Calculated properties

monoclinic MoZrVTe$_6$ (molybdenum zirconium vanadium telluride) (Cm)
functional: HSE06 hybrid DFT
electronic density of states near the Fermi level (within about 0.2 eV): 0.240 states/eV per atom